| Formula | System | Theory | Remark | Result |
|---|---|---|---|---|
| a-HfO2 with 6.7 F/nm² | ligand transfer F* + GaCl3 → Cl* + GaFCl2, which hands Cl to a top Hf atom (originally bonded to 5 F and 1 O), surface unit cell of 1.19 nm² | RPBE//r²SCAN+rVV10 | r2SCAN+rVV10 missed its lab check on barriers; a higher saddle may lie on the way; a lower path may exist; one patch of a glass that a learned potential made; the barrier may be largely the molecule's release from another site; the surface is metastable, as it has a lower form | intrinsic activation energy (relative to the adsorbed reactant) 0.81 eV; E_TS relative to the separated reactants 0.55 eV; reverse activation barrier relative to the adsorbed products 0.44 eV |
| α-cristobalite SiO2(101) with 4.9 single silanols per nm² | reaction O-SiH2(NEt2)* + O3 → O-SiH2(NEtCHMe-OOOH)* (oxidant's insertion; following O-H* + SiH2(NEt2)2 → O-SiH2(NEt2)* + HNEt2; the grafted Si is bonded to one O of the surface), 1.63 nm² cell | HSE06-D3(BJ)//r²SCAN+rVV10 with a ωB97M-V cluster correction | not checked against measurements; one determinant describes ozone poorly; other bonds change too | energy barrier measured from an intermediate 0.37 eV |
| MgF2(110) surface | ligand transfer F* + B(CH3)3 → CH3* + BF(CH3)2, which hands CH3 to a top Mg atom (originally bonded to 5 F), surface unit cell of 1.58 nm² | ωB97M-V//r²SCAN+rVV10 | r2SCAN+rVV10 missed its lab check on barriers; a lower path may exist | intrinsic activation energy (relative to the adsorbed reactant) 2.25 eV; E_TS relative to the separated reactants 1.45 eV; reverse activation barrier relative to the adsorbed products 0.27 eV |
| Si0.5Ge0.5(100)-(2×1), with one H on each dimer atom | etch step (*GeH)(*Si)2SiH + Cl2(g) → (*Si)2SiHCl + *GeHCl (Cl2 breaking the Si-Ge dimer bond), at the Si that starts bonded to H at 1.49, Si at 2.35, Si at 2.36 and Ge at 2.46 Å, whose 2.46 Å bond breaks, 1.22 nm² cell | rev-vdW-DF2//r²SCAN+rVV10 | r2SCAN+rVV10 missed its lab check on barriers; a lower path may exist; for an etchant aimed at that atom, though a free one may go elsewhere; one random arrangement of the alloy | energy barrier from the adsorbed reactants to the transition state 0.21 eV; E_TS (relative to separated reactants) -0.07 eV; overall forward barrier (maximum energy rise between any two states in reaction order) 0.21 eV |
| β-Si3N4(0001) with mixed NH2 (6.0 per nm²) and NH (6.0 per nm²) termination | reaction N-H* + CoCp(CO)2 → N-Co(CO)2* + CpH (first ligand exchange), surface cell area 1.50 nm² | HSE06-D3(BJ)//r²SCAN+rVV10 with a ωB97M-V cluster correction | r2SCAN+rVV10 missed its lab check on barriers | activation barrier from the adsorbed state 2.59 eV; TS energy vs. separated reactants 2.04 eV |
| (110)-oriented InP with a clean surface | etch step SF6(g) → 2 F (each on 1 In) + SF4 (near the surface, with no covalent bond to it) (SF6 breaking its S-F bond), surface unit cell of 1.47 nm² | r²SCAN+rVV10 | not checked against measurements; a spin crossing wasn't calculated | intrinsic activation energy (relative to the adsorbed reactant) 0.96 eV; E_TS relative to the separated reactants 0.65 eV; largest cumulative energy rise between any state and a later one on the reaction pathway 0.96 eV |
| clean silicon (001) surface with a 2×1 reconstruction | reaction GeH3CH3(g) → GeH2CH3* + H* (dissociative adsorption) at facing atoms of two dimer rows (bare Si and bare Si), surface cell area 2.36 nm² | rev-vdW-DF2//r²SCAN+rVV10 | r2SCAN+rVV10 missed its lab check on barriers; a state with two lone dangling bonds may have a lower, spin-polarized form; the saddle may be that of another motion | activation barrier from the adsorbed state 0.06 eV; TS energy vs. separated reactants -0.55 eV; E_a,rev 1.31 eV |
| Ge(111), with one H on each top Ge atom | etch step (*Ge)SiHCl2 → *GeH + SiCl2(g) (SiCl2 leaving), 1.25 nm² cell | rev-vdW-DF2//r²SCAN+rVV10 | r2SCAN+rVV10 missed its lab check on barriers | E_act 1.92 eV; effective barrier (largest energy rise from an earlier to a later state along the pathway, including desorption) 1.92 eV |
| fluorinated alpha-Al2O3(0001), 10.2 F/nm² | ligand transfer F* + AlH(CH3)2 → H* + AlF(CH3)2, which hands H to a top Al atom (originally bonded to 2 O and 2 F), surface unit cell of 1.37 nm² | ωB97M-V//r²SCAN+rVV10 | r2SCAN+rVV10 missed its lab check on barriers; a higher saddle may lie on the way; a lower path may exist; the saddle may be that of another motion; the starting site has a lower form | intrinsic activation energy (relative to the adsorbed reactant) 0.17 eV; E_TS relative to the separated reactants -1.60 eV; reverse activation barrier relative to the adsorbed products 0.58 eV; overall activation energy with desorption included, taken as the largest climb from any state to a later one 1.92 eV |
| clean cobalt (0001) surface | reaction BH3 → BH2* + H* (dissociative adsorption), surface cell area 0.84 nm² | rev-vdW-DF2//r²SCAN+rVV10 | r2SCAN+rVV10 missed its lab check on barriers | activation barrier from the adsorbed state 0.30 eV; TS energy vs. separated reactants -1.98 eV; E_a,rev 0.22 eV |
| H-covered AlN(0001)-2×2 with N adatoms | reaction B(C2H5)3(g) + H* → B(C2H5)2* + C2H6(g) (exchange with a surface group; the molecule's C atom bonds to the surface group's H atom, and the rest of the molecule stays on the surface) at a surface N adatom, 1.00 nm² surface cell | HSE06-D3(BJ)//r²SCAN+rVV10 | not checked against measurements; a higher saddle may lie on the way | forward barrier relative to an intermediate 1.41 eV; energy of the transition state with respect to the infinitely separated reactants -0.97 eV; barrier for the reverse step from an intermediate 1.31 eV |
| (-111) surface of β-ZrF4 | ligand transfer F* + Hhfac → hfac* + HF, which hands hfac to a top Zr atom (originally bonded to 6 F), surface unit cell of 1.80 nm² | ωB97M-V//r²SCAN+rVV10 | r2SCAN+rVV10 missed its lab check on barriers; the barrier may be largely the molecule's release from another site | intrinsic activation energy (relative to the adsorbed reactant) 0.93 eV; E_TS relative to the separated reactants -0.12 eV; reverse activation barrier relative to the adsorbed products 0.18 eV; overall activation energy with desorption included, taken as the largest climb from any state to a later one 0.93 eV |